Task: estimate the HISS result for a platinum atom occupying a gallium lattice site (Pt$_{Ga}$) in CuAu-type In$_{0.5}$Ga$_{0.5}$As (total magnetization (μB): 0 for q = +1, 1 for q = 0) (remark: the spin is unsure).
Answer: configuration coordinate displacement ΔQ for the +1/0 transition 1.88 amu^½ Å and ΔR$_{max}$ between charge states +1 and 0 0.07 Å

Q: What does DD-r²SCAN give for the zinc interstitial (Zn$_{i}$) in Ge (total magnetization (μB): 0 for q = +2, 1 for q = +1)?
A: The configuration coordinate displacement ΔQ for the +2/+1 transition is 0.55 amu^½ Å and the ΔR$_{max}$ between charge states +2 and +1 is 0.01 Å.

Q: What does HSE06 give for interstitial H next to interstitial N in monoclinic HfO2 [P21/c] (net spin 0 μB at charge +2 and 1 μB at charge +1, in a metastable form at charge +2) (remark: one charge is never the lowest (negative U))?
A: The configuration coordinate displacement ΔQ for the +2/+1 transition is 5.36 amu^½ Å and the ΔR$_{max}$ between charge states +2 and +1 is 0.65 Å.

Q: What does DD-r²SCAN give for a vacancy on the gallium sublattice (V$_{Ga}$) in β-Ga$_2$O$_3$ [C2/m] (Ga site with 4 O ligands, mean bond length 1.84 Å, net spin moment 2 μB when the charge is +1 and 1 μB when it is 0) (remark: the same atoms are lower as another defect; one charge is never the lowest (negative U))?
A: The configuration coordinate displacement ΔQ for the +1/0 transition is 3.29 amu^½ Å and the ΔR$_{max}$ between charge states +1 and 0 is 0.31 Å.

Task: estimate the HISS result for a vacancy of In next to a vacancy of O in InGaZnO4 [P2/m] (with its cations ordered, on the In site with 6 O neighbours at a mean 2.19 Å and the O site with 3 In + 1 Zn neighbours at a mean 2.12 Å, net spin 1 μB at charge +2 and 2 μB at charge +1, in a metastable form at charge +1) (remark: one charge is never the lowest (negative U)).
Answer: configuration coordinate displacement ΔQ for the +2/+1 transition 4.79 amu^½ Å and ΔR$_{max}$ between charge states +2 and +1 0.26 Å

Q: What does r2SCAN give for the titanium interstitial (Ti$_{i}$) in beta-Si$_3$N$_4$ (total magnetization (μB): 1 for q = -1, 0 for q = -2) (remark: one charge is never the lowest (negative U))?
A: The configuration coordinate displacement ΔQ for the -1/-2 transition is 2.12 amu^½ Å and the ΔR$_{max}$ between charge states -1 and -2 is 0.22 Å.

Task: estimate the DD-r²SCAN result for interstitial H in HfZrO4 [Pc] (net spin 1 μB at charge 0 and 0 μB at charge -1) (remark: one charge is never the lowest (negative U)).
Answer: configuration coordinate displacement ΔQ for the 0/-1 transition 5.65 amu^½ Å and ΔR$_{max}$ between charge states 0 and -1 0.64 Å

Task: estimate the DD-r²SCAN result for the carbon interstitial (C$_{i}$) in AlN (M$_{tot}$ = 1 μ_B at q = -1, M$_{tot}$ = 0 μ_B at q = -2, metastable state at q = -1).
Answer: configuration coordinate displacement ΔQ for the -1/-2 transition 1.29 amu^½ Å and ΔR$_{max}$ between charge states -1 and -2 0.12 Å

Q: What does HISS give for interstitial B in diamond cubic Si [Fd-3m] (net spin 1 μB at charge 0 and 0 μB at charge -1) (remark: one charge is never the lowest (negative U))?
A: The configuration coordinate displacement ΔQ for the 0/-1 transition is 2.19 amu^½ Å and the ΔR$_{max}$ between charge states 0 and -1 is 0.26 Å.

Q: What does HISS give for the vacancy–scandium complex (V$_{N}$–Sc$_{Ga}$) in GaN (M$_{tot}$ = 0 μ_B at q = +3, M$_{tot}$ = 1 μ_B at q = +2, metastable state at q = +2) (remark: the pair isn't bound at some charges)?
A: The configuration coordinate displacement ΔQ for the +3/+2 transition is 5.79 amu^½ Å and the ΔR$_{max}$ between charge states +3 and +2 is 0.70 Å.

Task: estimate the DD-r²SCAN result for interstitial H in alpha-quartz SiO2 [P3221] (net spin 1 μB at charge 0 and 0 μB at charge -1) (remark: one charge is never the lowest (negative U)).
Answer: configuration coordinate displacement ΔQ for the 0/-1 transition 4.58 amu^½ Å and ΔR$_{max}$ between charge states 0 and -1 0.60 Å

Q: What does DD-r²SCAN give for a rhodium atom occupying a silicon lattice site (Rh$_{Si}$) in 4H-SiC [P6$_3$mc] (Si(h) site, total magnetization 1 μ_B (q = 0) and 2 μ_B (q = -1))?
A: The configuration coordinate displacement ΔQ for the 0/-1 transition is 0.70 amu^½ Å and the ΔR$_{max}$ between charge states 0 and -1 is 0.09 Å.